Calculated properties

* ZnO (P63mc) with Re on 2.78% of the Zn sites (1.2×10²¹ cm⁻³), periodic array of neutral dopants, at the undoped r2SCAN lattice, site symmetry 1, no spin-orbit coupling: TASK on r2SCAN geometries (remark: not checked against measurements; another form is close in energy, and other methods may prefer it) computed mean energy of the minority-spin Re d level in the gap (above the valence band edge) 1.61 eV, computed bottom of the minority-spin Re d level in the gap (above the valence band edge) 1.44 eV, computed top of the minority-spin Re d level in the gap (above the valence band edge) 1.68 eV, filling of the minority-spin Re d level in the gap 100 %, share on Re of the minority-spin Re d level in the gap 28 %